Computed values

At the r2SCAN level, La<sub>2</sub>Au<sub>3</sub>SnGe<sub>4</sub> in P-4m2 shows a heat of formation of -0.52 eV/atom. According to r2SCAN, Ba<sub>2</sub>Pd<sub>4</sub>CuGe<sub>3</sub> in P-4m2 has a heat of formation of -0.59 eV/atom. At the r²SCAN+rVV10 level, (BCl3)(BI2Cl) in Pm shows a heat of formation of -0.78 eV/atom. According to r²SCAN+rVV10, CuNb<sub>4</sub>C<sub>2</sub>S<sub>4</sub> in P3m1 has a heat of formation of -0.95 eV/atom.